When NiPt2Fe (No. 123) (uniaxial strain ε = -2.4% along [001]) is calculated with GGA-PBE, the net magnetic moment is 1.06 μB/atom.
We ran DFT-LDA on TiMnSrSe4 (No. 74) (+3% (001) biaxial strain) and found that its net magnetic moment is 0.71 μB/atom.
We ran RPBE on Fe2MnO4 (No. 227) and found that its net magnetic moment is 1.00 μB/atom. In the lab, it shows a saturation moment per atom of 0.643 μB (spinel).
When Li6Fe2Zn5 (I-43m) is calculated with GGA-PBE, the net magnetic moment is 0.32 μB/atom.
When Mn21Ge2C6 (Fm-3m) is calculated with GGA-PBE, the net magnetic moment is 0.69 μB/atom.
When Mn2MgS4 (No. 227) is calculated with GGA-PBEsol, the net magnetic moment is 0.57 μB/atom.
We ran DFT-LDA on Mn3AsC (No. 221) (remark: not the ground state) and found that its net magnetic moment is 0.71 μB/atom.
When Fe3Co2Ni2 (Cm) (+4.5% biaxial strain in the (010) plane) is calculated with GGA-PBEsol, the net magnetic moment is 1.83 μB/atom.